DFT results

r2SCAN+rVV10 run on Nb2TaTe4 (P21/m, no. 11) finished: density = 8.03 g cm⁻³, energy above the lowest-energy combination of other phases = 16 meV/atom, E_coh per atom = 5.05 eV per atom, total DOS at the Fermi energy = 0.44 per eV per atom
DFT-PBE run on CsIn3Te5 (Cm) finished: density = 4.88 g cm⁻³, energy above the lowest-energy combination of other phases = 19 meV/atom, E_coh per atom = 2.68 eV per atom
DFT-PBE run on Bi3Rh3Li2 (P63/mcm, no. 193) finished: density = 10.09 g cm⁻³, energy above the lowest-energy combination of other phases = 20 meV/atom, E_coh per atom = 3.76 eV per atom, total DOS at the Fermi energy = 0.38 per eV per atom
vdW-DF-cx run on TiSi3S8 (P-4, no. 81) finished: density = 2.43 g cm⁻³, energy above the lowest-energy combination of other phases = 101 meV/atom
r2SCAN+rVV10 run on Pb4O3I2 (C222, no. 21) finished: density = 8.25 g cm⁻³, energy above the lowest-energy combination of other phases = 54 meV/atom, E_coh per atom = 3.74 eV per atom
r2SCAN+rVV10 run on Cd2AgLuSe4 (P3m1, no. 156) finished: density = 6.38 g cm⁻³, energy above the lowest-energy combination of other phases = 35 meV/atom, E_coh per atom = 3.65 eV per atom
r2SCAN+rVV10 run on Cs3VS4 (Pnma) finished: density = 3.58 g cm⁻³, energy above the lowest-energy combination of other phases = -103 meV/atom, E_coh per atom = 3.90 eV per atom
r2SCAN+rVV10 run on KYI3 (P63) finished: density = 4.13 g cm⁻³, E_coh per atom = 3.43 eV per atom, total DOS at the Fermi energy = 0.438 per eV per atom
DFT (r2SCAN) run on PdZr2 (I4/mcm, no. 140) finished: density = 7.93 g cm⁻³, E_coh per atom = 5.64 eV per atom, total DOS at the Fermi energy = 1.033 per eV per atom; vs observed: PdZr2 (amorphous): density 7.84 g/cm³ (melt-spun metallic glass, nominal composition)
DFT (r2SCAN) run on NbO2F (Cm) finished: density = 3.64 g cm⁻³, E_coh per atom = 6.30 eV per atom; vs observed: NbO2F (cubic, Pm-3m): density 4 g/cm³ (298 K)
r2SCAN+rVV10 run on SO2Cl2 (Fdd2, no. 43) finished: density = 2.16 g cm⁻³, energy above the lowest-energy combination of other phases = -78 meV/atom, E_coh per atom = 3.15 eV per atom
DFT (r2SCAN) run on ZrNiSr2O6 (R-3, no. 148) finished: density = 5.80 g cm⁻³, E_coh per atom = 5.82 eV per atom
DFT (r2SCAN) run on AlCu2RuSi (P4/mmm, no. 123) finished: density = 7.65 g cm⁻³, E_coh per atom = 4.86 eV per atom, total DOS at the Fermi energy = 0.192 per eV per atom
DFT (r2SCAN) run on GdHf3H8 (Pm-3m) finished: density = 10.33 g cm⁻³, energy above the lowest-energy combination of other phases = 22 meV/atom, E_coh per atom = 4.05 eV per atom, total DOS at the Fermi energy = 0.25 per eV per atom
DFT-PBEsol run on PtYSi3 (I4mm, no. 107) finished: density = 7.18 g cm⁻³, total DOS at the Fermi energy = 0.32 per eV per atom
DFT (r2SCAN) run on Na4OI2 (I4/mmm, no. 139) finished: density = 3.50 g cm⁻³, energy above the lowest-energy combination of other phases = -7 meV/atom, E_coh per atom = 2.84 eV per atom
r2SCAN+rVV10 run on YSbTe4 (P4/nmm, no. 129) finished: density = 6.69 g cm⁻³, energy above the lowest-energy combination of other phases = 54 meV/atom, E_coh per atom = 3.57 eV per atom, total DOS at the Fermi energy = 0.27 per eV per atom
r2SCAN+rVV10 run on Na2AuSb (Cmcm) finished: density = 6.03 g cm⁻³, energy above the lowest-energy combination of other phases = -45 meV/atom, E_coh per atom = 2.73 eV per atom
DFT (r2SCAN) run on PdBaO2 (P4/mmm, no. 123) finished: density = 7.20 g cm⁻³, E_coh per atom = 4.71 eV per atom, total DOS at the Fermi energy = 0.382 per eV per atom
DFT (r2SCAN) run on RbAsF6 (R-3) finished: density = 3.79 g cm⁻³, energy above the lowest-energy combination of other phases = -261 meV/atom, E_coh per atom = 3.77 eV per atom
r2SCAN+rVV10 run on HgI4 (C2/c, no. 15), no spin finished: density = 5.60 g cm⁻³, E_coh per atom = 1.44 eV per atom, total DOS at the Fermi energy = 0.177 per eV per atom
r2SCAN+rVV10 run on HfCs2P2 (Ibam, no. 72) finished: density = 4.59 g cm⁻³, energy above the lowest-energy combination of other phases = -18 meV/atom, E_coh per atom = 3.94 eV per atom
r2SCAN+rVV10 run on GaAgGeTe4 (I-4, no. 82) finished: density = 5.74 g cm⁻³, E_coh per atom = 3.09 eV per atom
DFT (r2SCAN) run on L12 InLa3 (Pm-3m, no. 221) finished: density = 6.73 g cm⁻³, energy above the lowest-energy combination of other phases = 6 meV/atom, E_coh per atom = 3.93 eV per atom, total DOS at the Fermi energy = 1.18 per eV per atom
DFT (r2SCAN) run on Rb2Ti2O5 (C2/m) finished: density = 3.85 g cm⁻³, energy above the lowest-energy combination of other phases = -19 meV/atom, E_coh per atom = 5.69 eV per atom
r2SCAN+rVV10 run on Nb2Ba3RaO9 (P63/m, no. 176) finished: density = 6.07 g cm⁻³, energy above the lowest-energy combination of other phases = 1 meV/atom, E_coh per atom = 6.35 eV per atom
r2SCAN+rVV10 run on ZrLi2Cl6 (P-31m, no. 162) finished: density = 2.75 g cm⁻³, energy above the lowest-energy combination of other phases = 22 meV/atom, E_coh per atom = 4.05 eV per atom; vs observed: ZrLi2Cl6 (phase not stated): density 2.5 g/cm³ (298 K)
DFT (r2SCAN) run on RbCsSeO4 (C2/m, no. 12) finished: density = 4.17 g cm⁻³, energy above the lowest-energy combination of other phases = 34 meV/atom, E_coh per atom = 3.71 eV per atom
r2SCAN+rVV10 run on VO2F (Ima2, no. 46) finished: density = 3.54 g cm⁻³, E_coh per atom = 5.55 eV per atom
DFT (r2SCAN) run on YSc2Be2P2 (R-3m) finished: density = 3.54 g cm⁻³, E_coh per atom = 4.86 eV per atom, total DOS at the Fermi energy = 0.291 per eV per atom
DFT (r2SCAN) run on Ir3Th (Pm-3m, no. 221) finished: density = 19.03 g cm⁻³, E_coh per atom = 7.43 eV per atom, total DOS at the Fermi energy = 0.582 per eV per atom
DFT (r2SCAN) run on Li2Al2SiS6 (Fdd2) finished: density = 2.04 g cm⁻³, energy above the lowest-energy combination of other phases = 43 meV/atom, E_coh per atom = 4.21 eV per atom